Calculated properties

Calculations on orthorhombic ordered Mg$_{0.875}$Cd$_{0.125}$O in Pmmm with DFT-r2SCAN yield a formation enthalpy of -2.77 eV per atom. Calculations on CuInGe2O6 in R3 with SevenNet-0 (machine-learned potential) yield a formation enthalpy of -1.28 eV per atom.